Computed values

formula; case; method; P 3p share of the extra electron's orbital in the relaxed anion [%]; Cl 3p share of the extra electron's orbital in the relaxed anion [%]; root-mean-square radius of the extra electron's orbital in the relaxed anion [Å]
gaseous PCl2(NiPr2); name: dichloro(diisopropylamino)phosphine; ωB97M-V//ωB97X-D3(BJ); 68; 24; 1.9